## decomposition of surface-bound MoBr3 to surface-bound MoBr2 and bromine adatom on Mo(110)
harmonic transition-state theory on r²SCAN+rVV10//rev-vdW-DF2 results
remark: the same calculation in rev-vdW-DF2 missed its lab check on barriers; no saddle, as the path falls straight to the products; a reactant or product has no intact minimum; further bonds break past the saddle
log10 of the backward rate constant in site⁻¹ s⁻¹ at 300 °C and unit coverages: 8.4

## dissociation step *AlH(CH3) → *AlH + *CH3 on the (110) facet of IrAl terminated by both Al and Ir
harmonic transition-state theory on RPBE//rev-vdW-DF2 results
remark: the barrier may be far too high, as the path may not begin at the reactant's lowest pose; an earlier saddle may be higher
log10 of the backward rate constant in site⁻¹ s⁻¹ at 300 °C and unit coverages: 6.0

## step in which adsorbed TiI4 and adsorbed SiH3 react to give adsorbed TiI3 and adsorbed SiH3I on Si-terminated C54-TiSi2(111)
harmonic transition-state theory on RPBE//rev-vdW-DF2 results
remark: a pose with a barely broken bond is lower
log10 of the backward rate constant in site⁻¹ s⁻¹ at 300 °C and unit coverages: 4.1

## reaction star-C4* → CCC* + C* on Ni-terminated δ-Ni2Si(100) (axes b < a < c), star-C4: three bare carbon atoms around a fourth
harmonic transition-state theory on r²SCAN+rVV10//rev-vdW-DF2 results
remark: the same calculation in rev-vdW-DF2 missed its lab check on barriers
log10 of the backward rate constant in site⁻¹ s⁻¹ at 300 °C and unit coverages: 3.8